DFT results

With DFT (PBEsol), we obtain for rock-salt MgO with 4 Be for Mg in 16 formula units (one quasi-random cell, (111) film at +2% biaxial strain, space group P1, pseudocubic axes a ≤ b ≤ c) (remark: not checked against measurements; for one orientation of the dopants; includes local shifts around the defects) a mean Mg polar displacement along the a axis of 0.051 angstrom, a mean polar off-centring of magnesium along the b axis of 0.058 angstrom, a c component of the average Mg polar displacement of 0.077 angstrom and an ionic polarisation (point-charge model, formal valences) of 53.3 μC/cm².